Formula, Symmetry, Theory, Unscreened plasma energy of free electrons [eV], Least unscreened plasma energy over polarisations [eV], Lowest plasmon [eV], Plasmonic quality −ε1/ε2 at 633 nm, Sunlight absorbed by an opaque piece [%], Daylight through a 10 nm film [%]
O1 Sc3 Zn1, C2/m, r²SCAN, 2.23, 1.40, 13.33, 0.14, 45, 35